First-principles data

According to r²SCAN+D4, the CuI4Y(212) surface (P4/nbm, tetragonal) has a surface energy γ of 0.1 J/m2. According to r²SCAN+rVV10, the ClFO6Y2Zr2(01-12) surface (R-3m, rhombohedral) has a surface energy γ of 0.9 J/m2. According to DFT (r2SCAN), the AlLa3O6(221) surface (Cmc21, orthorhombic) (remark: may be polar) has a surface energy γ of 1.0 J/m2. At the DFT (r2SCAN) level, the Li2Mg2O3(0001) surface (R-3m, rhombohedral) shows a surface energy γ of 0.5 J/m2. According to DFT (r2SCAN), the Ag14Ca2Pd3(01-15) surface (R-3m, rhombohedral) has a surface energy γ of 1.1 J/m2. At the DFT (r2SCAN) level, the (100) surface of Zr2Ti19Al39 (Pmm2) shows a surface energy γ of 1.9 J/m2. At the DFT (r2SCAN) level, the (110) surface of Rb2ZnSnO4 (C2221) shows a surface energy γ of 0.3 J/m2. According to r²SCAN+rVV10, the skutterudite iridium triantimonide(100) surface has a surface energy γ of 1.3 J/m2.